* BaSiF6 (barium hexafluorosilicate) (space group Fm-3m): PET-MAD-S 1.6 (machine-learned potential) bulk modulus 53 GPa
* ZrNbMo4 (space group P-3m1): r²SCAN lowest optical phonon at the zone centre (negative if imaginary) 160.4 cm⁻¹
* HfTeH2 (space group R3m): HISS volume 13.7 Å³ per atom
* CsOsF6 (cesium hexafluoroosmate(V)) (space group R-3m), shear strain of +2.4% between the [1-100] and [11-20] directions: r²SCAN largest spin moment on one atom 1.675 μB, energy relative to the unstrained cell 0.335 meV/atom, shear stress 0.241 GPa
* FePtCu2 (space group P4mm): r²SCAN (remark: without LO-TO splitting) highest zone-center phonon 254 cm⁻¹
* PdInSb (space group Fmmm): r²SCAN calculated band gap 0.00 eV
* Mg6ZnAl (space group Amm2): r²SCAN phonon-limited resistivity at 300 K 11.2 μΩ cm
* BaSr2Ca3 (space group P4/mmm): GGA-PBEsol lowest optical phonon at the zone centre (negative if imaginary) 52.99 cm⁻¹
* NaLuS2 (sodium lutetium sulfide) (space group R-3m), +3% equibiaxial strain in (0001): AM05 calculated smallest direct gap 3.194 eV
* La2InFeO6 (space group R-3): optB88-vdW+SOC (remark: not the ground state) largest spin moment on one atom 3.945 μB, largest orbital moment on one atom, in size 0.022 μB
* Sr4SSe3 (space group R-3m): GW (G0W0 from r²SCAN) calculated band gap 3.75 eV
* YCoAl5 (space group P4/mmm), ε = +3% along [100], all other strain components zero: r²SCAN mean distance to the nearest neighbour 2.620 Å, shortest distance from Al to its first shell of neighbours 2.451 Å, longest distance from Al to its first shell of neighbours 3.032 Å